DFT results

## Y3SrTe4 (space group R3m, #160)
r²SCAN+rVV10 results
net magnetic moment μ: 0.00 μ_B/atom